Simulation summary

GGA-PBEsol predicts that Ga3Al2P2Sb3 (Cm, #8) has a formation enthalpy of -0.22 eV per atom.